Relaxed structures from a DFT study of interstitial O near the interface of orthorhombic HfO2(100) on amorphous SiO2

They can include metastable forms and reference structures, such as a clean host or a free molecule. Learned potentials proposed many of the starting structures, and made any amorphous part.

A periodic cell (Hf100O349Si74), relaxed in HSE06:
523
Lattice="11.312 11.2991 0 -11.2096 11.2991 0 0 0 25.829" pbc="T T T"
O -1.612 7.974 0.013
O -0.091 10.221 0.041
O -1.564 19.272 0.014
O -0.045 21.521 0.04
O 2.877 6.012 0.159
O -6.321 7.643 0.218
O 4.941 7.643 0.222
O -4.494 12.376 0.151
O 6.765 12.38 0.15
O 2.925 17.31 0.162
O 0.345 6.768 0.324
O -4.021 8.846 0.26
O 7.24 8.848 0.27
O -1.935 13.209 0.294
O 9.324 13.21 0.294
O 0.391 18.065 0.326
O -8.815 10.918 0.386
O 2.45 10.92 0.389
O -6.339 15.448 0.426
O 4.921 15.449 0.425
Hf -8.811 13.135 0.947
Hf 2.451 13.136 0.947
Hf -2.183 4.119 0.952
Hf 1.093 4.962 0.959
Hf -2.133 15.416 0.955
Hf 1.141 16.259 0.959
Hf -7.714 9.293 1.083
Hf 3.55 9.294 1.089
Hf -0.007 8.573 1.194
Hf 0.042 19.873 1.193
Hf 4.619 5.875 1.291
Hf -4.453 10.683 1.259
Hf 6.806 10.688 1.26
Hf 4.67 17.176 1.29
Hf -3.065 7.382 1.4
Hf -0.785 11.909 1.433
Hf 10.473 11.909 1.434
Hf -5.329 14.092 1.356
Hf 5.931 14.094 1.357
Hf -3.015 18.679 1.406
O -0.393 3.703 1.849
O -2.502 10.71 1.751
O 8.755 10.71 1.756
O -6.989 12.906 1.786
O 4.274 12.906 1.789
O -0.344 15.001 1.849
O -4.706 6.191 1.879
O 1.856 8.431 1.897
O -4.656 17.489 1.882
O 1.905 19.729 1.895
O 2.013 3.393 2.434
O -5.949 10.056 2.397
O 5.316 10.056 2.403
O 0.995 12.392 2.449
O -3.54 14.623 2.422
O 7.722 14.624 2.42
O 2.065 14.692 2.433
O 0.941 1.093 2.451
O -2.404 5.593 2.572
O -7.109 7.878 2.639
O -1.375 7.907 2.554
O 4.154 7.879 2.645
O -2.355 16.891 2.577
O -1.323 19.205 2.557
O 3.208 5.567 2.656
O -0.265 10.192 2.672
O -4.748 12.315 2.721
O 6.514 12.315 2.722
O 3.261 16.865 2.656
O -0.216 21.491 2.672
O 0.721 6.124 2.942
O 0.772 17.42 2.945
O -3.783 8.647 2.98
O 7.48 8.639 2.991
O -8.245 10.684 3.022
O 3.021 10.684 3.024
O -5.917 15.301 3.032
O 5.345 15.301 3.032
O -1.492 1.625 3.11
O -1.441 12.923 3.11
Hf 0.261 2.838 3.608
Hf -4.227 5.097 3.639
Hf 2.418 7.297 3.61
Hf -6.619 11.811 3.597
Hf 4.646 11.812 3.601
Hf 0.312 14.137 3.609
Hf -4.178 16.396 3.643
Hf 2.468 18.596 3.607
Hf -2.021 9.661 3.706
Hf 9.239 9.659 3.711
Hf 3.421 4.057 4.011
Hf -0.994 6.28 4.012
Hf -5.627 8.558 3.956
Hf 5.635 8.558 3.964
Hf -10 10.835 3.977
Hf 1.264 10.836 3.977
Hf -3.29 13.108 4.014
Hf 7.973 13.108 4.016
Hf 3.472 15.356 4.01
Hf -0.944 17.577 4.014
O -0.954 4.226 4.52
O -5.454 6.503 4.477
O 5.805 6.503 4.482
O 1.253 8.752 4.502
O -3.189 11.059 4.526
O 8.072 11.058 4.534
O -7.722 13.265 4.462
O 3.542 13.265 4.464
O -0.906 15.523 4.52
O 1.302 20.05 4.501
O 0.512 1.285 5.022
O -1.728 8.077 5.043
O -6.213 10.318 5.011
O 5.051 10.32 5.02
O 0.566 12.584 5.015
O -1.678 19.374 5.05
O 2.741 5.805 5.11
O -3.935 14.857 5.051
O 7.327 14.858 5.05
O 2.792 17.103 5.108
O 1.673 3.536 5.211
O -2.823 5.807 5.195
O -7.333 8.051 5.234
O 3.928 8.054 5.242
O -0.585 10.34 5.245
O 1.724 14.835 5.21
O -2.774 17.106 5.201
O -0.536 21.636 5.245
O -5.052 12.596 5.304
O 6.209 12.596 5.306
O 0.175 6.514 5.72
O -4.337 8.795 5.672
O 6.923 8.795 5.684
O -8.804 11.047 5.714
O 2.461 11.048 5.717
O 9.182 13.323 5.746
O 4.709 15.55 5.715
O -6.554 15.551 5.717
O 0.224 17.811 5.721
O -2.081 13.324 5.75
Hf -2.189 4.072 6.277
Hf 4.553 6.323 6.265
Hf 0.075 8.6 6.252
Hf -4.436 10.853 6.263
Hf 6.826 10.855 6.272
Hf -8.917 13.091 6.265
Hf 2.347 13.092 6.263
Hf -2.143 15.371 6.279
Hf 4.606 17.621 6.26
Hf 0.124 19.896 6.252
Hf 1.355 5.112 6.647
Hf -3.176 7.4 6.578
Hf -7.625 9.637 6.597
Hf 3.641 9.642 6.606
Hf -0.89 11.928 6.596
Hf 10.374 11.929 6.601
Hf 5.888 14.17 6.649
Hf 1.407 16.411 6.646
Hf -3.127 18.698 6.587
Hf -5.378 14.167 6.65
O -4.862 6.205 7.102
O 1.912 8.537 7.132
O -4.813 17.507 7.108
O 1.965 19.817 7.122
O -0.365 3.958 7.164
O -2.624 10.792 7.16
O 8.637 10.79 7.178
O -7.101 13.037 7.179
O 4.164 13.041 7.187
O -0.314 15.257 7.161
O 0.836 1.13 7.595
O -1.401 7.939 7.622
O -5.868 10.203 7.633
O 5.395 10.206 7.649
O 0.879 12.432 7.575
O -1.349 19.233 7.633
O 3.141 5.639 7.677
O -3.605 14.727 7.702
O 7.662 14.73 7.7
O 3.195 16.936 7.673
O -2.512 5.67 7.809
O -6.996 7.941 7.83
O 4.26 7.943 7.837
O -0.267 10.175 7.795
O -2.467 16.964 7.816
O -0.211 21.47 7.792
O 1.972 3.378 7.914
O -4.714 12.453 7.941
O 6.557 12.452 7.938
O 2.034 14.673 7.907
O 0.769 6.252 8.326
O -3.76 8.53 8.32
O 7.499 8.529 8.331
O 0.816 17.535 8.333
O -1.519 1.737 8.384
O -8.19 10.769 8.357
O 3.08 10.782 8.372
O -1.472 13.037 8.412
O -5.974 15.237 8.413
O 5.294 15.238 8.414
Hf 0.171 2.868 8.931
Hf -4.337 5.2 8.884
Hf 2.496 7.4 8.856
Hf -2.07 9.702 8.853
Hf 9.198 9.692 8.863
Hf -6.489 11.933 8.928
Hf 4.783 11.948 8.932
Hf 0.231 14.169 8.921
Hf -4.293 16.495 8.89
Hf 2.55 18.693 8.851
Hf -10.039 10.774 9.129
Hf 1.222 10.774 9.126
Hf -1.086 6.411 9.159
Hf -1.043 17.69 9.168
Hf 3.41 4.019 9.327
Hf -5.58 8.668 9.269
Hf 5.68 8.666 9.285
Hf -3.313 13.215 9.325
Hf 7.962 13.225 9.327
Hf 3.465 15.317 9.326
O 1.202 8.725 9.641
O 1.27 20.024 9.637
O -5.582 6.577 9.667
O 5.663 6.568 9.67
O -0.958 4.366 9.797
O -0.94 15.624 9.809
O -3.023 11.215 9.942
O 8.274 11.232 10
O -7.708 13.24 9.955
O 3.58 13.249 9.989
O 0.577 1.196 10.119
O 0.685 12.513 10.077
O 2.716 5.812 10.233
O -1.7 8.144 10.214
O -6.121 10.429 10.225
O 2.774 17.108 10.23
O -1.656 19.428 10.221
O -0.595 10.343 10.327
O 5.179 10.459 10.254
O -0.528 21.608 10.311
O -2.877 5.957 10.361
O -3.942 14.998 10.384
O 7.342 15.003 10.384
O -2.835 17.247 10.376
O -7.388 8.164 10.5
O 3.87 8.176 10.514
O 1.594 3.516 10.599
O -5.06 12.749 10.586
O 6.235 12.769 10.575
O 1.647 14.823 10.592
O -4.293 8.918 10.942
O 6.929 8.879 10.95
O -2.043 2.242 11.022
O 0.001 6.548 10.999
O -6.589 15.58 11.032
O 4.69 15.597 11.022
O 0.061 17.833 10.987
O -8.998 10.818 11.089
O 2.245 10.799 11.085
O -2.109 13.495 11.126
Hf -2.234 4.268 11.447
Hf 4.438 6.379 11.415
Hf 0.122 8.639 11.415
Hf 4.494 17.681 11.409
Hf 0.178 19.921 11.412
Hf -9.039 12.847 11.488
Hf 2.2 12.836 11.482
Hf -2.208 15.555 11.469
Hf -4.558 10.925 11.634
Hf 6.699 10.929 11.639
Hf -1.277 11.703 11.647
Hf 10.067 11.733 11.601
Hf 1.226 5.251 11.827
Hf -3.058 7.533 11.815
Hf 1.283 16.545 11.825
Hf -3.009 18.827 11.836
O -4.899 6.329 12.128
Hf -5.32 14.339 12.078
Hf 5.935 14.35 12.071
O -4.858 17.602 12.138
O 1.811 8.211 12.281
Hf -7.917 9.466 12.271
Hf 3.327 9.471 12.293
O 1.876 19.506 12.267
O -0.442 3.976 12.493
O 8.531 10.367 12.459
O -0.401 15.277 12.486
O 0.304 1.48 12.597
O -2.832 11.037 12.561
O 0.319 12.776 12.577
O 2.999 5.788 12.802
O 8.404 11.773 12.798
O 3.059 17.085 12.798
O -2.501 5.779 12.945
O -1.395 8.157 12.859
O -0.307 10.287 12.902
O -7.739 12.308 12.925
O -1.306 19.425 12.864
O -0.216 21.599 12.897
O -6.095 10.356 13.041
O 3.432 12.225 12.957
O -2.456 17.072 12.958
O -6.652 7.71 13.131
O 4.603 7.693 13.145
O 5.169 10.336 13.057
O -5.129 12.558 13.089
O 6.015 12.569 13.057
O 1.901 3.274 13.239
O 1.934 14.566 13.229
O -3.742 15.066 13.192
O 7.512 15.072 13.185
Si 0.29 2.87 13.398
Si 0.323 14.161 13.384
Si -5.175 7.189 13.542
O -3.987 8.228 13.524
O 4.557 14.701 13.533
Si 6.075 7.156 13.556
O 7.275 8.179 13.555
O -6.668 14.709 13.56
Si -6.426 11.809 13.744
O 0.854 17.13 13.742
O 0.799 5.826 13.75
Si 4.773 11.781 13.751
Si -0.953 9.256 13.991
Si -0.889 20.562 13.972
Si -3.457 5.123 14.102
O -8.529 9.844 14.142
Si -3.41 16.413 14.117
O 2.727 9.823 14.174
Si 2.275 6.102 14.294
Si 3.197 14.796 14.35
Si 2.33 17.407 14.285
Si 3.168 3.498 14.357
O -4.797 5.965 14.579
O -4.764 17.229 14.593
O 0.315 8.706 14.809
O -0.218 13.971 14.842
O 0.38 20.017 14.8
O -0.259 2.678 14.853
O 2.893 4.871 15.148
O -2.083 9.595 15.097
O 9.201 9.597 15.096
O 2.934 16.17 15.143
Si 1.952 20.208 15.141
O 2.533 7.408 15.18
Si 1.885 8.896 15.169
O 2.603 18.72 15.154
O -2.571 4.972 15.44
O -6.449 11.972 15.37
O 4.779 11.956 15.377
O -8.357 13.636 15.445
O 2.882 13.635 15.437
O -2.521 16.268 15.453
O -10.825 11.598 15.966
O 0.428 11.59 15.957
Si -0.24 1.761 16.18
Si -0.184 13.059 16.172
Si -7.115 13.12 16.334
Si 4.12 13.115 16.331
O -1.784 7.347 16.41
O -1.716 18.642 16.41
O -6.175 14.449 16.5
O 5.065 14.441 16.487
Si -2.081 8.935 16.591
O -1.734 12.862 16.577
O 9.52 12.859 16.579
Si -2 20.233 16.588
Si -1.884 5.763 16.685
O -9.426 9.515 16.662
O 1.8 9.505 16.688
Si -1.82 17.061 16.69
O -0.49 5.016 17.036
O -0.426 16.31 17.029
Si 0.566 10.453 17.127
Si 0.651 21.748 17.12
O 0.537 2.628 17.3
O 0.602 13.928 17.284
O -3.743 14.374 17.276
O 7.5 14.379 17.253
O -3.505 9.143 17.389
O 7.789 9.146 17.393
O -0.844 9.658 17.367
O -0.756 20.947 17.364
Si -5.198 14.888 17.709
Si 6.043 14.883 17.694
O -7.534 12.687 17.844
O 3.697 12.69 17.842
Si -2.55 13.467 17.826
Si 8.691 13.473 17.815
Si -0.232 3.808 18.097
O -2.68 5.566 18.059
Si -0.162 15.105 18.091
O -5.139 16.461 18.11
O 6.098 16.456 18.098
O -2.604 16.862 18.073
O -10.317 11.261 18.481
O 0.882 11.291 18.479
O -1.591 3.103 18.662
O -3.179 12.252 18.664
O 8.041 12.272 18.66
O -1.514 14.392 18.668
Si -4.218 8.904 18.854
Si 7.074 8.907 18.857
Si -3.972 5.802 18.956
O -5.673 14.065 19.011
O 5.571 14.061 18.997
Si -3.896 17.104 18.969
O -5.83 9.055 19.15
O 5.461 9.053 19.149
O -3.996 7.37 19.25
O 0.644 4.308 19.329
O 7.3 7.375 19.259
Si -6.968 13.154 19.308
Si 4.274 13.156 19.303
O 0.716 15.611 19.319
O 1.266 6.875 19.661
O 1.302 18.185 19.668
O -3.496 9.926 19.876
O 7.791 9.936 19.876
Si 0.326 10.916 19.947
Si 8.471 11.393 19.939
Si 0.383 22.225 19.937
O 0.552 9.34 20.042
O 10.05 11.28 19.974
Si -2.797 11.372 19.956
O -1.223 11.224 20.057
O -6.499 11.854 20.116
O 4.744 11.852 20.106
O 0.563 20.646 20.081
O -3.832 5.059 20.375
Si 1.148 5.416 20.353
O -8.205 8.713 20.38
O 3.083 8.695 20.373
O -7.929 13.962 20.352
O 3.319 13.965 20.351
O -3.767 16.362 20.39
Si 1.203 16.721 20.35
Si 1.548 8.206 20.54
Si -6.599 8.782 20.573
Si 4.687 8.778 20.57
Si 1.576 19.514 20.553
O 2.618 5.087 20.898
O 2.677 16.398 20.892
O 1.044 11.736 21.119
O -10.236 11.751 21.121
O 5.116 15.637 21.195
O -6.144 15.653 21.192
O -6.092 7.436 21.321
O 5.197 7.438 21.324
O -3.248 12.181 21.252
O 8.047 12.184 21.256
Si 3.555 3.897 21.401
Si 3.6 15.198 21.399
O 0.179 5.509 21.65
O 0.234 16.798 21.649
O -6.224 9.915 21.672
O 5.051 9.918 21.666
Si -6.535 11.485 21.694
Si 4.731 11.487 21.685
Si -4.641 15.918 21.669
Si 6.619 15.916 21.662
O 1.071 7.923 22.066
O 1.116 19.215 22.08
O -3.997 14.561 22.236
O 7.279 14.567 22.23
O 3.313 11.75 22.349
O -7.96 11.751 22.34
Si -3.985 12.968 22.411
Si 7.29 12.973 22.403
Si -9.531 11.965 22.54
Si 1.74 11.957 22.542
O -5.475 12.365 22.535
O 5.798 12.373 22.51
O -4.775 5.774 22.796
Si 0.454 6.612 22.809
O -4.719 17.069 22.809
Si 0.5 17.899 22.814
Si -5.809 7.022 22.862
Si 5.463 7.023 22.868
O 3.354 3.66 22.997
O 3.393 14.964 22.994
O 1.374 2.136 23.143
O 1.426 13.427 23.142
O 4.085 6.697 23.629
O 4.131 17.986 23.63
O -0.902 6.76 23.666
O -5.099 8.217 23.72
O 6.172 8.219 23.727
O -10.025 10.884 23.651
O 1.245 10.876 23.653
O -0.858 18.047 23.667
O 1.616 6.216 23.84
O -3.13 12.712 23.765
O 8.131 12.715 23.765
O 1.662 17.504 23.846
Si 2.501 2.846 24.112
Si 2.549 14.144 24.111
Si 2.824 6.955 24.644
Si 2.871 18.248 24.644
O -7.906 13.037 24.945
O 3.357 13.041 24.944
O 2.705 19.772 25.148
O 2.657 8.477 25.152
Si -5.394 8.676 25.222
Si 5.87 8.677 25.228
Si -10.116 11.065 25.235
Si 1.15 11.063 25.237
Si -1.111 6.432 25.254
Si -3.304 13.222 25.259
Si 7.956 13.225 25.258
Si -1.064 17.727 25.257
O 1.872 3.573 25.479
O -0.622 4.787 25.512
O 1.919 14.871 25.478
O -0.574 16.084 25.514
O -6.062 10.098 25.616
O 5.201 10.099 25.62
O -3.796 14.718 25.621
O 7.466 14.721 25.62
O 0.584 1.229 25.759
O -2.656 5.888 25.803
O 0.638 12.527 25.757
O -2.609 17.185 25.808
